Calculated properties

- monoclinic Sc4InAl2GaN8 (space group P2/m, No. 10): PET-MAD-S 1.6+D3(BJ) (machine-learned potential) mean atomic volume 10 Å^3/atom
- hexagonal LiSrP (space group P-62m, No. 189): PBEsol conduction-band effective mass 0.34 m_e